Simulation summary

Crystal, Symmetry, Theory, Magnetic moment per atom [μ_B/atom]
ReTa2Se6, Cm, GGA-PBE, 0.00
Pt3Ga2Al3Si, Imm2, r²SCAN, 0.00